First-principles data

interstitial H in amorphous In2O3, 180-atom sample no. 1 by HSE06 (relaxed in HSE06) + transition-state theory with r2SCAN prefactors (remark: a learned potential made the glass; the activation energy is too high, to judge by measurements) → log10 of the diffusivity's Arrhenius prefactor in cm²/s (charge +1, 100 to 400 °C) -2.0
interstitial H in a non-crystalline In-Ga-Zn mixed oxide (In:Ga:Zn = 3:2:1 by moles of metal), independent structural model 3 with 174 atoms by HSE06 (relaxed in HSE06) + transition-state theory with r2SCAN prefactors (remark: a learned potential made the glass; the activation energy is too high, to judge by measurements) → log10 of the diffusivity's Arrhenius prefactor in cm²/s (charge +1, 100 to 400 °C) -0.1